DFT results

Compound, Case, Theory, Remark, BE(Si 2p) − mean BE(Si 2p inside defect-free Si) [eV]
lanthanum-doped HfO2/SiO2 on (001) silicon, Si atom (bonded to 3 Si at 2.35 to 2.40 Å; 0.0 Å from the defect's centre; 0.4 Å into the Si from the Si/SiO2 interface at the channel's upper face) at a Si dangling bond (backed by three Si) (charge -1; 0.4 Å into the Si from the Si/SiO2 interface at the channel's upper face) in a stack, r2SCAN ΔSCF on HSE06 geometries, atoms' shifts narrowly missed their lab check; one small model of the interface; the frozen core made Si's shifts 12% too large in test molecules, -1.36